DFT results

Fe3Ga, film with its surfaces parallel to the (10-10) planes, roughly 13 Å in thickness, outermost Fe sites occupied by Co by r2SCAN → density of states N(E) averaged over approximately EF ± 0.2 eV 0.587 states/eV per atom, spin polarisation in the vicinity of the Fermi level -44.19 %, maximum local spin moment 2.754 Bohr magnetons
Co7Al (Fm-3m), neutral Al-on-Co antisite (next to 12 Co), 32-atom cell by LDA (remark: doubtful) → net μ_spin per cell 34.98 Bohr magnetons
Ca3PCl3 perovskite by mBEEF → ΔEf -2.29 eV per atom
2H-GaAs, sulfur substituting for arsenic, 1/24 substitution by r²SCAN+SOC (remark: doubtful: it includes the strain energy of another functional's geometry) → substitutional energy 0.43 eV
Y3Mn2Ni7 (C2/m), cobalt substituting for manganese, 1/6 substitution by HSE06 (remark: doubtful: it includes the strain energy of another functional's geometry) → substitutional energy 0.01 eV
Au6Ag2Zn3 (C2/m), (100) surface plane, d_slab = 13.9 Å by PBEsol → surface energy γ 1.20 J m-2
La3In2Ga2 (C2/m) by PET-OMAD-S (machine-learned potential) → average volume per atom 27.3 Å3/atom
Au2Al (I41/amd) by PBEsol → calculated bandgap energy 0.00 eV [observed: Au2Al (phase not stated): band gap 0 eV (metallic, no gap)]
shandite-type Pd3Pb2Se2 by HSE06 → density of states N(E) averaged over approximately EF ± 0.4 eV 0.276 states/eV per atom
Sr3Al2SnO9 (P-3m1) by SevenNet-0 (machine-learned potential) → ΔEf -2.50 eV per atom
D022 VPd3 (I4/mmm), Ag substituting for Pd (site 1 of 2), 1 in 24 by HSE06 (remark: doubtful) → net μ_spin per cell 9.146 Bohr magnetons
YSc2Ir3 (P4/mmm) by PBEsol (remark: doubtful) → density of states N(E) averaged over approximately EF ± 0.2 eV 0.292 states/eV per atom
Sr2TcO4 (I4/mmm), (001) surface plane, d_slab = 19.2 Å by r2SCAN → work function φ 1.94 eV
MgCd7Te8 (Fmm2), neutral tellurium monovacancy (site 1 of 4), 32 atoms per supercell, pure elements as reference by r²SCAN+rVV10 → E_f 2.94 eV
Ti4BN2 (Cmcm) by r²SCAN+D3(BJ) → density of states N(E) averaged over approximately EF ± 0.4 eV 0.437 states/eV per atom
NiBi2PtO6 (R3), neutral interstitial hydrogen, 30-atom simulation cell by r²SCAN+rVV10 → net μ_spin per cell 5 Bohr magnetons, maximum local spin moment 1.640 Bohr magnetons